Calculated properties

When ZrNbSn2Se8 (Pm, #6) is calculated with r2SCAN+D3(BJ), the ΔE_f is -0.79 eV/atom. When the (110) facet of BaIrIn2 (Cmcm, #63) (12.3 Å slab) is calculated with PBEsol (remark: doubtful), the mean density of states in a window of roughly ±0.2 eV centred on E_F is 0.688 states/eV per atom. When a niobium-on-zirconium substitution (NbZr) in ZrIrPt2 (P4/mmm, #123) (site fraction 1/8) is calculated with SG4 (remark: doubtful: it includes the strain energy of another functional's geometry), the substitutional energy is 1.17 eV. We ran r2SCAN+D3(BJ)-ATM on the (110) facet of Sc5As4Se (I4/m, #87) (18.1 Å slab) and found that its work function is 3.77 eV. When Sc4Bi4Te3Se (I4mm) is calculated with HSE12s (remark: doubtful: it includes the strain energy of another functional's geometry), the excess enthalpy over a mechanical mixture of P4/nmm ScBiTe and P4/nmm ScBiSe is 14.00 meV/atom. We ran optB88-vdW on the (100) facet of Nb6VPd (I4/mmm, #139) (9.1 Å slab) (remark: doubtful: it includes the strain energy of another functional's geometry) and found that its γ_surf is 2.22 J m⁻². When a copper-on-zinc substitution (CuZn) (site 4 of 5) in Mg3Zn5S5Se3 (Pm, #6) (site fraction 1/10) is calculated with BLYP (remark: doubtful: the moment doesn't fit the electron count, so bands are partly filled on this k-mesh), the total spin moment m_s of the cell is 0.555 Bohr magnetons and the maximum site-projected spin moment is 0.184 Bohr magnetons. When HfZr2CoNi2Al3 (Amm2, #38) is calculated with SevenNet-0 (machine-learned potential) (remark: doubtful: it relaxed to a cell whose proportions differ from the given one's by over 8%), the ΔE_f is -0.63 eV/atom.